First-principles data

| Crystal | Space group | Method | ΔEf [eV per atom] |
|---|---|---|---|
| SrMn3O4 | C2/c, No. 15 | r2SCAN+U | -2.2 |
| Al3TiN4 | P-43m, No. 215 | DFT-r2SCAN | -1.4 |